c-boron nitride, substitutional vanadium impurity at the boron site, charge +1, spin 1/2, about D2d symmetry, nucleus: B with 4 N at 1.54 to 1.57 Å, 2.62 Å from the atom with the most spin, mean of 4 alike
functional: hybrid DFT (HSE06)
remark: in a test radical the isotropic part was over 25% off the all-electron value
principal ¹¹B hyperfine value (smallest in size): -1.14 MHz
principal ¹¹B hyperfine value (middle in size): -1.58 MHz
principal ¹¹B hyperfine value (largest in size): 2.52 MHz
core-polarization part of the isotropic ¹¹B hyperfine coupling: 0.02 MHz